Calculated properties

compound	method	remark	length of the breaking N-O bond in the transition state [angstrom]	imaginary frequency of the transition state (magnitude, rigid slab) [cm-1]	q_Bader(ads) at the TS [e]	zero-point energy correction to the forward activation energy [eV]
elementary step *NO → *N + *O on the Si-terminated (10-12) surface of NbSi2	rev-vdW-DF2	the surface itself rearranges	1.72	372	-2.11	-0.05
surface reaction NO(ads) → N(ads) + O(ads) on Al/Co-terminated CoAl(110)	rev-vdW-DF2	-	1.68	397	-1.82	-0.05
dissociation NO* → N* + O* on N/Ti-terminated TiN(100)	rev-vdW-DF2	-	1.73	407	-1.08	-0.03
the reaction NO* → N* + O* on Cu(111)	rev-vdW-DF2	-	1.84	428	-1.34	-0.05